Q: What does TASK give for CsBiSSe in R3m (-0.8% biaxial strain in the (0001) plane)?
A: The electron effective mass is 0.28 m_e.

Task: estimate the MACE-MPA-0 (machine-learned potential) result for InCoS2 in R-3m (on the lattice of AuCoS2) (remark: doubtful: a control may not isolate what it is meant to, or may not be quite as described).
Answer: elastic constant C44 -5.20 GPa

Q: What does PET-OMat-S (machine-learned potential) give for PbMgSn2SeS3 in Cm, #8?
A: The volume is 25.1 Å³/atom.

Task: estimate the DFT (LDA) result for KZn2I5 in C2, #5.
Answer: electron effective mass 0.34 m_e

Q: What does HSE06+D3(BJ) give for HfTe3 in Cmcm, #63?
A: The theoretical band gap is 0.00 eV.

Q: What does SevenNet-0 (machine-learned potential) give for ErPdO2 in R-3m, #166?
A: The volume is 16.1 Å³/atom.

Task: estimate the PET-OMat-S (machine-learned potential) result for Ta3TiMn8W4 in Pm-3m, #221.
Answer: longitudinal speed of sound in a polycrystal 5.346 km/s, transverse speed of sound in a polycrystal 2.769 km/s and elastic Debye temperature 385.6 K

Task: estimate the B1WC result for SeO2 in Pmc21 (at 2 GPa).
Answer: theoretical band gap 5.13 eV

Q: What does DFT-HSE06 give for MgHg3S2Se2 in Fmm2?
A: The theoretical band gap is 1.00 eV.

Q: What does DFT-PBEsol give for Ta2MoO8 in Cmm2 (+2.25% shear strain between [010] and [001])?
A: The shear stress is 1.176 GPa.

Task: estimate the EAM (force field) result for Fe2CoPt3Ni2 in R3m.
Answer: shear modulus (Hill average) 52.73 GPa, Young's modulus (Hill average) 143.8 GPa, elastic constant C11 271.7 GPa, elastic constant C12 145.1 GPa, elastic constant C13 117.7 GPa and elastic constant C33 275.4 GPa

Q: What does DFT-r2SCAN give for KInBa2Br6 in R3, #146?
A: The volume is 42.6 Å³/atom.

Q: What does DFT-HSE06 give for CoIr4Zn in P4/mmm, #123 (on the lattice of CoPt4Zn)?
A: The magnetic moment is 0.16 μB/atom.

Q: What does DFT (LDA) give for NaZnF3 in R3c, #161?
A: The elastic constant C33 is 107.4 GPa, the elastic constant C44 is 33.81 GPa, the Poisson's ratio (Hill average) is 0.356, the longitudinal speed of sound in a polycrystal is 5.670 km/s, the transverse speed of sound in a polycrystal is 2.682 km/s and the elastic Debye temperature is 400.2 K.

Q: What does HISS give for Ta2Ni2AlIn in P-4m2, #115 (remark: doubtful)?
A: The hole mass (harmonic mean over directions) is 0.131 m_e.

Q: What does DFT-PBEsol give for Co7Al in Fm-3m?
A: The magnetic moment is 1.21 μB/atom.